Simulation summary

r²SCAN run on Y2GeAs, (010) film, about 11 Å thick (on the ordered crystal's own axes) finished: DOS near EF (about ±0.2 eV) = 0.387 states/eV per atom
r²SCAN+SOC run on ScHf3Pt2 in #26, (010) facet, slab thickness = 8.1 Å finished: DOS near EF (about ±0.2 eV) = 0.975 states/eV per atom